{"formula": "C21H15FO2S", "sg": "P2_1, monoclinic", "xc": "r2SCAN+rVV10 shifted to the HSE06 gap", "refractive index at 589 nm (along b)": 1.63, "refractive index at 589 nm (at 15° from c)": 1.96, "refractive index at 589 nm (at 34° from a)": 2.33}
{"formula": "AsNaO5V", "sg": "P2_1/c, monoclinic", "xc": "r2SCAN+U shifted to the HSE06 gap", "refractive index at 589 nm (nearly perpendicular to the bc plane)": 1.84, "refractive index at 589 nm (along b)": 1.88, "refractive index at 589 nm (at 4° from c)": 2.09}
{"formula": "bismuth gallium zirconium oxide BiGaZrO5", "sg": "C2/c, monoclinic", "xc": "r2SCAN shifted to the HSE06 gap + SOC", "refractive index at 589 nm (at 17° from c)": 2.27, "refractive index at 589 nm (along b)": 2.38, "refractive index at 589 nm (at 40° from a)": 2.40}
{"formula": "cesium mercury manganese bromide CsHg2MnBr8", "sg": "P-1, triclinic", "xc": "r2SCAN+U+rVV10 shifted to the HSE06 gap", "refractive index at 589 nm (at 46° from a)": 1.69, "refractive index at 589 nm (at 24° from c)": 2.08, "refractive index at 589 nm (at 41° from b)": 2.73}
{"formula": "O5S2Tb2Ti2", "sg": "I4/mmm, tetragonal", "xc": "r2SCAN shifted to the HSE06 gap", "refractive index at 589 nm (across c)": 2.49, "refractive index at 589 nm (along c)": 2.55}
{"formula": "B2Cl8NaTl", "sg": "R-3, rhombohedral", "xc": "r2SCAN+rVV10 shifted to the HSE06 gap", "refractive index at 589 nm (across c)": 1.82, "refractive index at 589 nm (along c)": 1.81}
{"formula": "BaMgO7P2", "sg": "P2_1/c, monoclinic", "xc": "r2SCAN shifted to the HSE06 gap", "refractive index at 589 nm (nearly perpendicular to the ab plane)": 1.62, "refractive index at 589 nm (along b)": 1.62, "refractive index at 589 nm (at 8° from a)": 1.63}
{"formula": "Ba2ThMoO6", "sg": "I4/m", "xc": "r2SCAN+U shifted to the HSE06 gap", "refractive index at 589 nm (across c)": 2.25, "refractive index at 589 nm (along c)": 2.23}
{"formula": "Mn5NiO24P6", "sg": "R3, rhombohedral", "xc": "r2SCAN+U shifted to the HSE06 gap", "refractive index at 589 nm (across c)": 2.13, "refractive index at 589 nm (along c)": 2.15}
{"formula": "Ru3(CO)6Cl6·8H2O", "sg": "P-1, triclinic", "xc": "r2SCAN+rVV10 shifted to the HSE06 gap", "refractive index at 589 nm (at 44° from a)": 1.78, "refractive index at 589 nm (at 29° from b)": 1.80, "refractive index at 589 nm (at 45° from c)": 1.83}
{"formula": "C16H9NO6", "sg": "Pc, monoclinic", "xc": "r2SCAN+rVV10 shifted to the HSE06 gap", "refractive index at 589 nm (along b)": 1.88, "refractive index at 589 nm (nearly perpendicular to the bc plane)": 1.99, "refractive index at 589 nm (at 4° from c)": 2.18}
{"formula": "BeSeO3·H2O", "sg": "P2_12_12_1, orthorhombic", "xc": "r2SCAN shifted to the HSE06 gap", "refractive index at 589 nm (along a)": 1.65, "refractive index at 589 nm (along b)": 1.76, "refractive index at 589 nm (along c)": 1.75}
{"formula": "ordered Mg0.5Cd0.5S", "sg": "C2/m, monoclinic", "xc": "r2SCAN shifted to the HSE06 gap", "refractive index at 589 nm (nearly perpendicular to the bc plane)": 2.57, "refractive index at 589 nm (along b)": 2.59, "refractive index at 589 nm (at 7° from c)": 2.61}
{"formula": "nickel tin fluoride NiSn2F6", "sg": "C2/c, monoclinic", "xc": "r2SCAN+U shifted to the HSE06 gap", "refractive index at 589 nm (at 23° from c)": 1.78, "refractive index at 589 nm (at 38° from a)": 1.82, "refractive index at 589 nm (along b)": 1.84}
{"formula": "LiO6PU", "sg": "P-1, triclinic", "xc": "r2SCAN shifted to the HSE06 gap", "refractive index at 589 nm (at 46° from a)": 1.70, "refractive index at 589 nm (at 45° from a)": 1.74, "refractive index at 589 nm (at 43° from b)": 1.77}
{"formula": "InCmCl6", "sg": "C2, monoclinic", "xc": "r2SCAN+rVV10 shifted to the HSE06 gap", "refractive index at 589 nm (perpendicular to the ab plane)": 1.81, "refractive index at 589 nm (along a)": 1.85, "refractive index at 589 nm (along b)": 1.85}
{"formula": "strontium copper manganese oxide Sr4CuMn2O9", "sg": "P1, triclinic", "xc": "r2SCAN+U shifted to the HSE06 gap", "refractive index at 589 nm (at 16° from b)": 2.06, "refractive index at 589 nm (at 45° from c)": 2.07, "refractive index at 589 nm (along a)": 2.21}
{"formula": "GeSeTe3Zr", "sg": "Cmc2_1, orthorhombic", "xc": "r2SCAN+rVV10 shifted to the HSE06 gap", "refractive index at 589 nm (along a)": 3.50, "refractive index at 589 nm (along b)": 3.74, "refractive index at 589 nm (along c)": 4.18}
{"formula": "Br4HV", "sg": "C2/c, monoclinic", "xc": "r2SCAN+U+rVV10 shifted to the HSE06 gap", "refractive index at 589 nm (at 23° from c)": 2.02, "refractive index at 589 nm (along b)": 2.02, "refractive index at 589 nm (at 21° from a)": 2.23}
{"formula": "H8IrO8Sr2", "sg": "P2_1/c, monoclinic", "xc": "r2SCAN shifted to the HSE06 gap", "refractive index at 589 nm (nearly perpendicular to the ab plane)": 1.81, "refractive index at 589 nm (along b)": 1.84, "refractive index at 589 nm (at 6° from a)": 1.96}
{"formula": "Cs2Tb2HfTe6", "sg": "C2/m", "xc": "r2SCAN+rVV10 shifted to the HSE06 gap", "refractive index at 589 nm (perpendicular to the ab plane)": 2.69, "refractive index at 589 nm (along a)": 3.44, "refractive index at 589 nm (along b)": 3.52}
{"formula": "RbNa3Zn2Sn2", "sg": "Pm", "xc": "r2SCAN shifted to the HSE06 gap", "refractive index at 589 nm (at 25° from c)": 4.45, "refractive index at 589 nm (at 11° from a)": 3.58, "refractive index at 589 nm (along b)": 4.19}
{"formula": "C8H6N4O8", "sg": "P2_1/c, monoclinic", "xc": "r2SCAN+rVV10 shifted to the HSE06 gap", "refractive index at 589 nm (at 48° from a)": 1.61, "refractive index at 589 nm (along b)": 1.69, "refractive index at 589 nm (at 37° from c)": 1.89}
{"formula": "BaMnSe2", "sg": "P21/c", "xc": "r2SCAN+rVV10 shifted to the HSE06 gap", "refractive index at 589 nm (at 38° from a)": 2.43, "refractive index at 589 nm (at 30° from c)": 2.45, "refractive index at 589 nm (along b)": 2.51}